Computed values

r²SCAN+rVV10 run on Ru(EtCp)2 adsorbed on bare Ti(0001), coverage 0.84 per nm², intact (remark: partly dissociated, with a bond stretched by over 18%; may include a change of the slab's magnetic state; the slab's magnetism is unchecked; the slab's magnetism is probably much exaggerated; at best metastable, as a reacted form is lower in r2SCAN+rVV10) finished: shortest bond from adsorbate Ru to surface Ti = 2.61 Å, shortest bond from adsorbate C to surface Ti = 2.08 Å, shortest bond from adsorbate H to surface Ti = 1.99 Å, largest change in ruthenium-carbon bond length on adsorption = 0.930 Å, largest C-C bond length change, adsorbed minus free molecule = 0.139 Å, largest change in carbon-hydrogen bond length on adsorption = 0.077 Å